Crystal & Space group & Case & Method & Remark & Result \\
\hline
orthorhombic lanthanum gallate & Pnma, orthorhombic & shear strain of +2.4% between the [100] and [010] directions & r2SCAN & - & total energy per atom referenced to zero strain 2.076 meV atom⁻¹; tangential stress 1.969 GPa \\
orthorhombic Y$_{2}$OS$_{2}$ & Cmc2$_{1}$, orthorhombic & - & MACE-MPA-0+D3(BJ) (machine-learned potential) & - & E$_{form}$ -2.78 eV/atom \\
hexagonal indium phosphide & P6$_{3}$/mmc, hexagonal & 2 GPa & HSE06 & - & density of electronic states g(E) within roughly 0.2 eV on either side of the Fermi level 0.242 states/eV per atom; ⟨v$_{F}$⟩ 6.786 10⁵ m/s \\
tetragonal Sr$_{2}$P & I4$_{1}$/amd, tetragonal & - & PBEsol & - & volume 39.1 A^3/atom \\
TiRh3 & Pm-3m & - & r2SCAN & without LO-TO splitting & highest Γ-point phonon frequency 221 1/cm \\
tetragonal RuIrGeSi & P4mm, tetragonal & - & r2SCAN & - & in-plane ρλ product 10.61 10⁻¹⁶ Ω m²; ρλ along the c-axis 9.844 10⁻¹⁶ Ω m² \\
hexagonal Ag$_{5}$Si & P$\bar{6}$2m, hexagonal & - & PBEsol & without LO-TO splitting & highest Γ-point phonon frequency 197 1/cm \\
monoclinic CuAl$_{2}$Se$_{3}$Cl & Cm, monoclinic & - & LDA & - & E$_{form}$ -0.87 eV/atom \\
orthorhombic LiSi$_{2}$Sb$_{3}$ & Imm2, orthorhombic & - & r2SCAN & - & volume 27.9 A^3/atom \\
tetragonal ordered Sn$_{0.125}$Ge$_{0.75}$Si$_{0.125}$ & I$\bar{4}$, tetragonal & - & GFN1-xTB (tight binding) & without LO-TO splitting & highest Γ-point phonon frequency 307 1/cm \\
tetragonal BaCdIn$_{3}$ & I$\bar{4}$m2, tetragonal & -1% uniaxial strain parallel to [100] & HSE06 & - & calculated electronic band gap 0.00 eV \\
hexagonal Co$_{6}$ZnGaSn$_{4}$ & P6/mmm, hexagonal & - & GAM & - & net spin moment 0.60 μB/atom \\
tetragonal V$_{8}$Rh & I4/mmm, tetragonal & - & optB86b-vdW & doubtful: it includes the strain energy of another functional's geometry & E$_{form}$ -0.17 eV/atom \\
alpha′-Ag$_{3}$In & - & +1% uniaxial strain parallel to [111] & HSE06 & doubtful: the k-mesh, or the interpolation on it, may be too coarse; without LO-TO splitting & highest Γ-point phonon frequency 143 1/cm \\
orthorhombic HfSnO$_{4}$ & Cmmm, orthorhombic & -1.5% biaxial strain parallel to (001) & HSE06 & - & calculated electronic band gap 4.25 eV \\
cubic CaMgAl$_{2}$ & Fm$\bar{3}$m, cubic & - & LDA (VWN) & - & calculated electronic band gap 0.00 eV \\
orthorhombic ordered In$_{0.25}$Ga$_{0.5}$Al$_{0.25}$As & Pmm2, orthorhombic & +0.8% biaxial strain parallel to (100) & r2SCAN & - & volume 24.4 A^3/atom \\
tetragonal BeAu$_{2}$SiS$_{4}$ & I$\bar{4}$, tetragonal & - & EV93 & - & conduction-band effective mass 0.24 m_e \\
monoclinic ZrSiP$_{2}$ & Pm, monoclinic & - & PET-OMAD-S (machine-learned potential) & - & wavenumber of the lowest-lying optical phonon at the Brillouin zone centre (negative if imaginary) 154.5 1/cm \\
CdI2-type nickel dioxide & - & -1.6% uniaxial strain parallel to [1$\bar{1}$00] & HSE06+D3 & - & lattice constant a 2.731 angstrom; crystal density 5.005 g/cc; mean nearest-neighbor separation 1.836 angstrom; shortest Ni–X distance (X in the first shell) 1.836 angstrom; d$_{max}$ from Ni to its first coordination shell 1.845 angstrom; average lateral strain 0.482 % \\
cubic NbNi$_{2}$ & Fd$\bar{3}$m, cubic & - & SCAN & - & E$_{form}$ -0.18 eV/atom \\
monoclinic ordered Si$_{0.625}$Ge$_{0.375}$ & Cm, monoclinic & - & HSE06 & - & volume 21.0 A^3/atom \\
triclinic Ca$_{2}$AlCoO$_{5}$ & P1, triclinic & - & r2SCAN & not the ground state & net spin moment 0.33 μB/atom \\
tetragonal BaPt$_{2}$Zn$_{2}$ & I4/mmm, tetragonal & 1 GPa & CHGNet 0.3.0 (machine-learned potential) & without LO-TO splitting & highest Γ-point phonon frequency 146 1/cm \\